When Ta3VRh2 [Fmm2, No. 42] is calculated with LDA (remark: doubtful: it includes the strain energy of another functional's geometry), the formation energy from the elements is -0.18 eV per atom.
When CoCu3Al4 [Cmmm, No. 65] is calculated with r2SCAN, the formation energy from the elements is -0.32 eV per atom.
When Ta5C3P2 [R-3m, No. 166] is calculated with SOGGA, the formation energy from the elements is -0.79 eV per atom.
When YBiO4 [I4_1/amd, No. 141] is calculated with WC (remark: doubtful: it includes the strain energy of another functional's geometry), the formation energy from the elements is -1.88 eV per atom.
We ran SevenNet-l3i5 (machine-learned potential) on Cu2CaGeS2Te2 [P1, No. 1] and found that its formation energy from the elements is -0.57 eV per atom.
When AgAlGeSe4 [I-4] is calculated with PET-OMAD-S (machine-learned potential), the formation energy from the elements is -0.44 eV per atom.
When CsKTeF6 [P312, No. 149] is calculated with HSE06, the formation energy from the elements is -2.51 eV per atom.
When V2Re7 [P-3m1] is calculated with optB88-vdW (remark: doubtful: it includes the strain energy of another functional's geometry), the formation energy from the elements is -0.02 eV per atom.